DFT results

According to GGA-PBEsol, Ba3 Ga1 Pd3 Si2 Zn3 (Cm) has an average DOS within approximately ±0.4 eV of the Fermi level of 0.580 states/eV per atom.
According to HSE, gold indium telluride (AuInTe₄) (C2/m) has an average volume per atom of 30.9 A^3/atom.
According to HSE, Al1 As2 In3 P2 (P3m1) (uniaxial strain ε = -3% along [1-100]) has a mean transverse normal strain of 0.802 %.
According to GGA-PBEsol, the Rh-Zn compound Rh₃Zn₅ (Cmmm) has a calculated band gap of 0.00 eV.